Calculated properties

When the (001) X2-Y2SiO5 surface (outermost layer Y, subsurface O and O) is calculated with DFT-r2SCAN, the surface energy γ is 1.37 J m-2.

We ran DFT-r2SCAN on the (001) surface of Sr3Cu2Sc2O5S2 in I4/mmm (ending in half a plane of Cu over S) and found that its surface energy γ is 0.75 J m-2.

When the (001) chalcopyrite BeGeAs2 surface (outermost layer a half layer of As, subsurface BeGe) is calculated with DFT-r2SCAN, the surface energy γ is 1.07 J m-2.

We ran DFT-r2SCAN on the (001) face of Ta2W intermetallic in I4/mmm (outermost layer Ta, subsurface W) and found that its surface energy γ is 2.86 J m-2.

We ran r²SCAN+rVV10 on the (10-11) face of barium magnesium antimonide (BaMg2Sb2) in P-3m1 (outermost layer Mg, subsurface Sb) and found that its surface energy γ is 0.50 J m-2.

We ran DFT-r2SCAN on the (104) face of CoCu3Al4 intermetallic in P4/mmm (outermost layer CoCu3Al4, subsurface CoCu3Al4) and found that its surface energy γ is 1.32 J m-2.

We ran DFT-r2SCAN on the (001) face of SrIrIn4 intermetallic in Pmma (outermost layer Sr, subsurface 2 In) and found that its surface energy γ is 0.82 J m-2.

We ran DFT-r2SCAN on the (010) face of Sr2InGa2 intermetallic in C2/m (outermost layer Sr2InGa2, subsurface Sr2InGa2) and found that its surface energy γ is 0.80 J m-2.